PET-MAD-S 1.6 (machine-learned potential) gives Zr₂SiC in No. 194 an E_form of -0.86 eV/atom.